NbIrPb intermetallic (F-43m, cubic) by r2SCAN -> bulk modulus 173 GPa
barium stannate (R-3c, rhombohedral) by PBEsol (remark: doubtful: the cell may not be fully relaxed) -> average ε<sub>∞</sub> 4.962 [measured: BaSnO3 (Pm-3m): electronic permittivity 3.3 (single crystal, 298 K, flux-grown)]
In<sub>3</sub>GaP<sub>3</sub>As (Pm, monoclinic), (001)-plane biaxial strain: -1.5% by LDA -> computed band gap E<sub>g</sub> 0.4 eV
nickel boride NiB<sub>4</sub> (R-3m, rhombohedral), (0001)-plane biaxial strain: +2% by SG4 -> density of electronic states g(E) within roughly 0.2 eV on either side of the Fermi level 0.180 states/eV per atom, ΔE vs. the undeformed cell 7.275 meV atom⁻¹, average in-plane normal stress (+ tensile, − compressive) 8.074 GPa
Ge<sub>3</sub>CO<sub>8</sub> (C2, monoclinic) by MS-PBEl -> computed band gap E<sub>g</sub> 4.3 eV
anatase titanium dioxide by TASK -> computed band gap E<sub>g</sub> 3.0 eV [measured: band gap 3.2 eV (anatase, bulk value)]
MgHg2ZnTe4 (Pmm2) by PBEsol+D3(BJ) (remark: doubtful: it includes the strain energy of another functional's geometry) -> formation energy -0.3 eV atom⁻¹
L12 FePd<sub>3</sub> (Pm-3m, cubic), (110)-plane biaxial strain: +4.5% by SevenNet-l3i5 (machine-learned potential) -> frequency of the lowest Γ-point optical mode (negative values denote imaginary frequencies) 61.72 cm^-1
Ba<sub>2</sub>GaSbO<sub>6</sub> (Fm-3m, cubic) by DD-r2SCANH -> computed min. direct gap 3.068 eV
zirconium titanium cobalt germanide Zr<sub>2</sub>TiCo<sub>6</sub>Ge<sub>3</sub> (Immm, orthorhombic) by PET-OMat-S (machine-learned potential) -> formation energy -0.4 eV atom⁻¹
hafnium titanium selenide HfTiSe<sub>6</sub> (Pm, monoclinic) by r2SCAN+D3(BJ) -> frequency of the lowest Γ-point optical mode (negative values denote imaginary frequencies) 36.74 cm^-1
silver aluminate (Pna2<sub>1</sub>, orthorhombic), (001) biaxial strain, ε<sub>∥</sub> = -3.6%, ε<sub>⊥</sub> = 0 by PBEsol -> computed min. direct gap 1.030 eV